Formula & Case & Method & Remark & out-of-plane electric field Ez inside the film (negative if antiparallel to P) [MV/cm] \\
\hline
a shorted capacitor of wurtzite AlN (0001) between N-ended VN(111) electrodes & 8 cation planes thick, rock-salt VN strained to fit the film, abrupt single-domain model & RPBE on r²SCAN+rVV10 geometries & not checked against measurements; the electrode is strained by up to 5.6%; an electrode reconstructed & 2.7 \\
short-circuited Mo(110)/ZrO2(001)/Mo(110) capacitor with a polar Pca2_1 film & ferroelectric thickness 8 cation layers, mismatch strain applied to the bcc Mo metal, abrupt junctions, one domain, P referred to centrosymmetric cubic fluorite & LDA on r²SCAN+rVV10 geometries & not checked against measurements & -1.1 \\
short-circuited Ir(111)/Hf0.5Zr0.5O2(001)/Ir(111) capacitor with a polar Pca2_1 film & 8-cation-layer film, cation-ordered, fcc Ir electrodes strained to the film's lattice, monodomain, sharp interfaces, polarization referenced to the cubic fluorite phase & RPBE on r²SCAN+rVV10 geometries & not checked against measurements; the electrode is strained by up to 6.7% & 0.6 \\
short-circuited Mo(110)/Hf0.5Zr0.5O2(001)/Mo(110) capacitor with a polar Pca2_1 film & 8-cation-layer monodomain film, cation-ordered, sharp interfaces, bcc Mo electrodes strained to the film lattice, 1/2 excess H per terminal cation at the top interface, P referenced to cubic fluorite and directed away from the top electrode & PBEsol on r²SCAN+rVV10 geometries & not checked against measurements & -0.9 \\
KNbO3(001) thin-film capacitor (polar tetragonal P4mm phase) with TiN(001) electrodes at zero bias (short circuit) & 17 cation planes thick, ending in KO, rock-salt TiN strained to fit the film, abrupt single-domain model, polarity named as it started & LDA on r²SCAN+rVV10 geometries & not checked against measurements; the electrode is strained by up to 6.0%; the film lost most of its polarization as it relaxed; carriers spilled into the film in r2SCAN+rVV10, so barriers and fields reflect a pinned band edge, not the interface; rough, as the potential in the film isn't linear & 0.0 \\
a shorted capacitor of wurtzite Al0.86Sc0.14N (0001) between Cu(111) electrodes & 8 cation planes thick, ordered alloy with zigzag chains of the rarer cation, fcc Cu strained to fit the film, abrupt single-domain model & r²SCAN+rVV10 & not checked against measurements & -0.6 \\
short-circuited Zr(0001)/Hf0.5Zr0.5O2(001)/Zr(0001) capacitor with a polar Pca2_1 film & cation-ordered monodomain film of 8 cation layers, hcp Zr electrodes strained to the film lattice, sharp interfaces, P relative to cubic fluorite & r²SCAN+rVV10 & not checked against measurements; the electrode is strained by up to 6.6%; an electrode reconstructed & 2.5 \\
wurtzite Al0.75Sc0.25N(0001) capacitor with short-circuited Cu(111) electrodes & 8 cation layers, ordered zigzag chains of the minority cation, mismatch taken up by straining the fcc Cu, abrupt interfaces, no domain walls & r²SCAN+rVV10 & not checked against measurements & 0.4 \\